In6GaTe4Se3 [Cm], neutral point defect Se_Te (site 2 of 4), 42-atom cell
functional: HSE06
density of states within about 0.4 eV of the Fermi energy: 0.325 states/eV per atom

Mg4AuCu [I422], neutral point defect Mg_Cu, 48-atom cell, from the pure elements
functional: LDA
remark: doubtful: it includes the strain energy of another functional's geometry
E_form: 0.40 eV